alpha-Al2O3 (R-3c), La on Al's site next to La on Al's site, charge +1, spin 1/2, about C1 symmetry, nucleus: O with 3 Al at 1.87 to 1.97 Å and 1 La at 2.64 Å, with the most spin by DD-PBE0 on HSE06 geometries → Fermi contact hyperfine coupling a_iso of ¹⁷O -64.1 MHz, ¹⁷O anisotropic HFCC A_aniso (A∥ = A_iso + 2A_aniso) -84.9 MHz, ¹⁷O quadrupolar coupling constant CQ -8.09 MHz, spin density integrated over the atom's Voronoi cell 0.517 electrons
monoclinic hafnium oxide, complex formed by O-site C and Hf-site Ca, charge -1, spin 1/2, on the O site with 3 Hf at a mean 2.08 Å, about C1 symmetry, nucleus: O with 3 Hf at 2.04 to 2.14 Å, 2.72 Å from the atom with the most spin by DD-PBE0 on HSE06 geometries → Fermi contact hyperfine coupling a_iso of ¹⁷O -9.47 MHz, ¹⁷O anisotropic HFCC A_aniso (A∥ = A_iso + 2A_aniso) -4.18 MHz, spin density integrated over the atom's Voronoi cell 0.032 electrons
monoclinic zirconia (P2_1/c, monoclinic), Zr-site Ir, charge +2, spin 3/2, about C1 symmetry, nucleus: O with 1 Ir at 1.87 Å and 2 Zr at 2.34 to 2.40 Å, 1.87 Å from the atom with the most spin by PBEsol on HSE06 geometries → Fermi contact hyperfine coupling a_iso of ¹⁷O -4.68 MHz, ¹⁷O anisotropic HFCC A_aniso (A∥ = A_iso + 2A_aniso) 9.87 MHz, ¹⁷O quadrupolar coupling constant CQ -4.55 MHz, spin density integrated over the atom's Voronoi cell 0.389 electrons